transition-state theory with Eckart tunneling on ωB97M-V//ωB97X-D3(BJ) gives the homogeneous gas-phase protolytic reaction between W(CH<sub>3</sub>O)Cl<sub>4</sub> and CH<sub>3</sub>OH producing W(CH<sub>3</sub>O)<sub>2</sub>Cl<sub>3</sub> and HCl (remark: this method missed its lab check on rates; overstated, as the saddle lies below the reactants; strong spin-orbit coupling is left out) a base-10 logarithm of the high-pressure-limit probability of reaction per collision at 100 °C of -3.1, a base-10 logarithm of the high-pressure-limit probability of reaction per collision at 200 °C of -3.6, a base-10 logarithm of the high-pressure-limit probability of reaction per collision at 300 °C of -4.0 and a base-10 logarithm of the high-pressure-limit probability of reaction per collision at 400 °C of -4.2.

r2SCAN+rVV10 predicts that a surface O atom (bonded to H and Zr, and to Zr of the adsorbate; 0.4 Å above the adsorbate-free surface's top heavy atom) beside the adsorbed product of the step O-H* + ZrBr4 → O-ZrBr3* + HBr on hydroxylated monoclinic ZrO2(-111), with 4.5 bridging OH per nm² (coverage 0.75 per nm²) (remark: the product may have lower forms) has a bonded O–H distance of 0.96 Å, a bonded O–Zr distance of 2.16 Å and an O(surface)-Zr(adsorbate) bond distance of 2.10 Å.

HSE06-D3(BJ)//r2SCAN+rVV10 predicts that the etch step Cl(g) → Cl (on its neighbour Si), with none of the surface's bonds parted (the first reaction of Cl• near the Si-Si back bond of (*Ge)(*GeCl)(*Si)SiCl) on Si<sub>0.5</sub>Ge<sub>0.5</sub>(100)-(2×1) with one Cl per dimer atom (1.22 nm² slab cell) (remark: not checked against measurements; one random arrangement of the alloy; without the halogen atom's spin-orbit coupling) has an adsorption energy of the reactant in the initial state, negative when bound of -0.23 eV.

r2SCAN + one-dimensional multiphonon theory with HSE06 coupling predicts that a N<sub>O</sub> center in corundum (alumina) (μ<sub>tot</sub>(q = 0) = 1 μB, μ<sub>tot</sub>(q = -1) = 0 μB) (remark: from an extrapolated curve; other routes probably dominate; such values missed their lab check badly, and real capture can be far faster) has a σ<sub>p</sub> (direct multiphonon, 300 K, q = -1) of 2.7e-16 cm².

HSE06-D3(BJ) on r2SCAN+rVV10 geometries gives a bilayer of H-MoSTe (Te-Mo-S from the bottom) on MoSe2 sliding from AbA BcB to AbA CaC stacking (stacking notation starts at the bottom, capitals mark anions, common in-plane lattice imposed on the layers) (remark: not checked against measurements) a change in the electrostatic potential rise from the vacuum below to the vacuum above of 69.7 mV and an out-of-plane 2D switchable polarisation (magnitude of ΔP<sub>z</sub>/2) of 0.309 pC/m.

PBEsol predicts that C diffusion along the coincidence interface of Cu(111) with bcc Ta(110) (14:10 interface supercell, azimuthal rotation 10.2°, misfit strain of 3.1% and -2.7% taken up by Ta) (remark: the same calculation in r2SCAN missed its lab check; an idealized interface; may depend on the cell's width; the defect probably lies lower away from the interface) has a relative energy of interstitial C, referenced to the most stable C state there of 0.00 eV.

PBEsol ΔSCF on r2SCAN+rVV10 geometries gives a C atom (bonded to 3 C and Ru) of intact adsorbed Ru(EtCp)2 on pristine NiSi(010) in the Pnma setting with b as the smallest lattice parameter (adsorbed at a surface density of 0.44 × 10¹⁴ per cm²) (remark: its lab check passed, but had no case like this; the thin slab distorts; the surface is metastable, as it has a lower form; partly dissociated, with a bond stretched by over 18%) a C 1s BE (vs. E<sub>F</sub>, one-point calibration to experiment) of 284.86 eV.

r2SCAN gives vacancy-mediated Zr diffusion in hafnium (space group No. 194) (on the Hf sublattice, in a pair with one Hf vacancy) a magnetic moment of Zr in the lowest-energy state of 0 μB, a relaxation volume in the lowest-energy state of -7.1 Å^3 and a shortest Zr-Hf distance in the lowest-energy state of 3.12 Å.

rev-vdW-DF2 gives the reaction Ti(CH3)2Cp2* → Ti(cyclo[CCHCHCHCH])(CH3)2(Cp)* + H* on Si-terminated C54-TiSi2(111) precovered with 8.8 Cl per nm² (slab cell with a surface area of 1.82 nm²) (remark: this method missed its lab check on clean surfaces' barriers; the barrier may be far too high, as the path may not begin at the reactant's lowest pose; the surface itself rearranges; counts from the reactant's rearranged layer; the top may be too high, as its layer is in a higher form than the reactant's; may include a further rebuilding of the surface) a transition-state energy relative to the gas-phase reactant of 2.03 eV.

RPBE predicts that S diffusion along the (10-11)[1-210] symmetric tilt grain boundary in hcp Ru (remark: the same calculation in r2SCAN missed its lab check) has an E<sub>segr</sub> vs the solute in its ground-state site in bulk Ru (<0 = bound) of -0.96 eV.

BEEF-vdW on rev-vdW-DF2 geometries predicts that an ordered monolayer of the amine C8H19N (R-NH2 → RNH2*, R = octyl) on bare (110)-oriented copper surface (5.58 molecules/nm², 1 per cell) (remark: not checked against measurements; a thicker slab binds a little more weakly) has an energy change per molecule on reaction of the gas with the uncoated surface (negative if energy is released) of -0.90 eV.

B3LYP-D4/C-PCM predicts that transition state 2 for aqueous-phase rupture of the Ge–Si bond by H₂O in a Ge(SiH<sub>3</sub>)(OH)F-SiH<sub>3</sub> cluster representing SiGe (3 further explicit waters, in pure water, associative path; at this point: Ge-Si breaks) has a distance between the central Ge and the leaving Si of 3.641 Å and an imaginary-mode frequency ν<sub>i</sub> (magnitude) of 45 cm^-1.

harmonic transition-state theory on optB88-vdW//rev-vdW-DF2 predicts that the reaction ScCp3* → ScCp2* + (Cp)* on Al/Sc-terminated Al3Sc(111) precovered with 15.3 Al per nm² (slab cell with a surface area of 2.03 nm²) (remark: the same calculation in rev-vdW-DF2 missed its lab check on clean surfaces' barriers; the surface itself rearranges; the layer rearranges into a higher form than its reference, and a lower one may exist; only an estimate, as no saddle converged; may be too fast, as any rise to the separated fragments isn't counted) has a log10 k<sub>f</sub>(200 °C) in s⁻¹ of 5.9, a log10 k<sub>f</sub>(300 °C) in s⁻¹ of 7.0, a log10 k<sub>f</sub>(400 °C) in s⁻¹ of 7.7 and a log₁₀ of the surface reaction probability per collision from the gas phase at 300 °C of 0.0.

r2SCAN on r2SCAN+rVV10 geometries gives a vacuum-separated ZrO<sub>2</sub> (-111) slab containing 6 cation layers and constructed from the monoclinic structure (space group P21/c) (2 H<sub>2</sub>O adsorbed on each face and 2 Y for Zr with 1 V_O, all per 44 Å² cell, dopants in the subsurface (second) cation layer) (remark: not checked against measurements) a solution energy with chemical potentials set by bixbyite-type Y<sub>2</sub>O<sub>3</sub> and m-ZrO<sub>2</sub> of 0.496 eV per Y.

PBEsol on r2SCAN geometries gives one impact of a neutral 25 eV Ar atom on fluorinated monoclinic HfO2(-111), with 18.3 F per nm² (incident at 55° from the normal, on a line that passes 1.85 Å from F 1.2 Å above the top and 0.91 Å from F 0.9 Å above the top, slab at 0 K, at the moment of the greatest force on the projectile) (remark: not checked against measurements; one trajectory, not a mean) a system potential energy measured from that of the unperturbed target and the free projectile of 10.64 eV.

LAK on r2SCAN geometries predicts that an O atom (bonded to 1 In and 3 Zn; 3.27 Å from the defect) at an O vacancy (charge +2; the missing O was bonded to 2 In and 2 Zn; nearest metals In at 2.4 Å, Zn at 2.5 Å, Zn at 2.7 Å, In at 2.8 Å and Zn at 2.9 Å) in a-In-Zn-O (cation ratio In:Zn = 1:2) (remark: such values missed their lab check; a learned potential made the glass; includes a lasting rearrangement of the glass) has a ¹⁷O quadrupole coupling C_Q (eQV_zz/h) of 2.18 MHz.

PBEsol on HSE06 geometries gives Hf on C's site in C (space group Fd-3m) (charge +1, spin 1/2, about Cs symmetry, nucleus: C with 4 C at 1.51 to 1.55 Å, 2.26 Å from the atom with the most spin, mean of 2 alike) an isotropic ¹³C hyperfine coupling constant of 7.03 MHz, a dipolar ¹³C hyperfine coupling constant T (A∥ = a<sub>iso</sub> + 2T) of 1.95 MHz and an atomic spin population (Voronoi partitioning) of 0.014 electrons.

optB88-vdW//rev-vdW-DF2 predicts that cyclo[C(CH<sub>3</sub>)N(CH<sub>3</sub>)SiHN(CH<sub>3</sub>)]* → cyclo[C(CH<sub>3</sub>)N(CH<sub>3</sub>)SiN(CH<sub>3</sub>)]* + H* on Ni(111) (remark: not checked against measurements) has a reaction energy with each species adsorbed separately of -0.45 eV.

ωB97M-V//ωB97X-D3(BJ) predicts that the gas-phase dissociation MgH(NMe2)⁺ → MgH + NMe2⁺ (rearranged) (remark: not checked against measurements) has a dissociation energy D_0 of 1.46 eV.

r2SCAN gives an O atom (bonded to 3 In and 1 Zn; 2.69 Å from the defect) at interstitial H (charge -1; as a hydroxyl; nearest metals In at 2.6 Å, In at 3.0 Å, In at 3.0 Å, In at 3.3 Å and In at 3.3 Å) in a-In-Zn-O (cation ratio In:Zn = 5:1) (remark: such values missed their lab check; a learned potential made the glass; the structure isn't a minimum in HSE06; it may ionize in a larger cell; metals trap two of the electrons, and in HSE06 such forms are almost never as stable as charge +1; includes a lasting rearrangement of the glass) a ¹⁷O quadrupole coupling C_Q (eQV_zz/h) of -2.09 MHz and a quadrupolar asymmetry parameter η<sub>Q</sub> of 0.74.

r2SCAN+rVV10//rev-vdW-DF2 gives adsorbed H<sub>2</sub>O<sub>2</sub> on Ir(111) bearing 1.9 preadsorbed 1,1,1,5,5,5-hexafluoroacetylacetonate (hfac) groups per nm² (1.61 nm² cell, hfac: hexafluoroacetylacetonate) (remark: the same calculation in rev-vdW-DF2 missed its lab check on clean surfaces; an adsorbed state may be short-lived) an E<sub>ads</sub> (negative if bound) of -1.21 eV.

CCSD(T) with measured sublimation enthalpies predicts that the balanced reaction W(C<sub>6</sub>H<sub>6</sub>)<sub>2</sub>(g) + 18 CH<sub>3</sub>CH<sub>2</sub>OH(g) ⟶ W(s) + 12 CH<sub>4</sub>(g) + 18 CH<sub>3</sub>CHO(g) has a reaction enthalpy at 298 K of -0.13 eV.

PBEsol on rescaled r2SCAN geometries predicts that a substrate-free layer, 1.14 nm thick, parallel to the (001) plane of tantalum phosphide (space group No. 109) (non-symmetric slab, 8 layers of atoms, tantalum-terminated upper face decorated with ordered oxygen adatoms (9 nm⁻²), at 300 K, current parallel to the more resistive <100> axis in the film plane) (remark: not checked against measurements) has a width-normalised Sharvin conductance G<sub>Sh</sub>/W of 4.55 G₀/nm, an area-specific ballistic conductance G<sub>bal</sub>/A of 0.311 ×10¹⁵ S/m², a conductance per unit cross section relative to bulk in the ballistic limit of 6.10 and a ratio of electrical conductivity to that of the bulk for a common constant relaxation time of 5.57.

HSE06 (relaxed in HSE06) gives F on O's site in amorphous In-Ga oxide (In:Ga = 3:1) (at an O site originally bonded to Ga at 1.95 Å, In at 2.14 Å, In at 2.26 Å, In at 2.45 Å, Fermi level at the conduction band minimum, against ½F2 and ½O2) (remark: a learned potential made the glass; not checked against measurements; one site in one model; includes a lasting rearrangement of the glass) a formation energy in charge state +1 of -1.24 eV.